formula, space group, system, theory, result
2H-molybdenum disulfide, P63/mmc, "Bi_S center, +3.6% biaxial strain in the (0001) plane, 1/16 doping", HSE06 hybrid DFT, calculated energy gap between occupied and unoccupied states 0.000 eV
Ni3S4, Fd-3m, "neutral S interstitial, 28-atom cell", DFT-LDA, density of electronic states g(E) within roughly 0.4 eV on either side of the Fermi level 0.590 states/eV per atom
Te (tellurium), -, "thin film exposing the (10-11) face, thickness ≈ 10 Å, S substituted for the outermost Te", DFT (PBE), calculated band gap Eg 0.3 eV
monoclinic Ge1 Pt2 Si1(010) slab, P21/m, slab thickness = 7.3 Å, DFT-LDA, density of electronic states g(E) within roughly 0.2 eV on either side of the Fermi level 0.375 states/eV per atom
orthorhombic Nb1 Si4 Ti1(010) slab, Amm2, slab thickness = 5.3 Å, PET-MAD-S 1.6 (machine-learned potential), γ_surf 2.2 J/m2
Nb3Zr2N5, C2/m, -, DFT (PBE), "ρ 7.796 g/cm³; nearest-neighbor distance averaged over all atoms 2.209 Å; lattice parameter along the a axis 10.60 Å; unit cell dimension b 3.158 Å; cell parameter along the c axis 7.771 Å; ∠(a, c) of the conventional cell 119.5 deg"
monoclinic Cd5 Hg1 S6(010) slab, Cm, slab thickness = 6.3 Å, DFT (PBE), conduction band minimum below the vacuum level 4.3 eV
trigonal As1 Br1 Zr1, P3m1, "isolated sheet, 1L", PBE+D3(BJ), nearest-neighbor distance averaged over all atoms 2.690 Å; thickness between the outermost atoms 3.282 Å; lattice parameter along the a axis 3.779 Å
trigonal Hf3 S8 Zr1, P-3m1, -, PBE+D3(BJ), effective mass of electrons 0.56 m₀
NaHS (sodium hydrosulfide), -, "thin film exposing the (100) face, film thickness ~11 Å, plane indexed on the ordered lattice", DFT (PBEsol), conduction band minimum below the vacuum level 2.0 eV
orthorhombic C4 Ta2 W1 Zr1, Cmmm, "Mo_W center, sublattice concentration 1/4", PET-MAD-S 1.6 (machine-learned potential), energy of substitution -0.3 eV
hexagonal Ag1 Al1, P-6m2, "V_Ag^{0} center, 36-site supercell, μ_Al at the Al-rich limit", PET-OMAD-S (machine-learned potential), formation energy E_f 0.5 eV